Computed values

Task: estimate the harmonic transition-state theory on rev-vdW-DF2 result for the reaction AlH3(N(CH3)3)* → AlH3* + N(CH3)3* on Ru(0001) precovered with 13.8 Al per nm² (cell cross-section 1.02 nm^2) (remark: this method missed its lab check on clean surfaces' barriers; the surface itself rearranges; no saddle, as the path falls straight to the products; may be too fast, as any rise to the separated fragments isn't counted).
Answer: log10 of the reactive sticking coefficient at 300 °C 0.0

Q: What does RPBE on r2SCAN geometries give for tungsten diffusing by the vacancy mechanism in Rh [Fm-3m] (Rh-site substitutional–vacancy pair, vacancy also on the Rh site) (remark: not checked against measurements)?
A: The migration energy for three-dimensional diffusion is 2.10 eV, the peak energy of the highest impurity–vacancy exchange step, measured from the most strongly bound impurity–vacancy pair is 2.10 eV and the binding energy of the solute–vacancy pair (positive values mean binding) is -0.03 eV.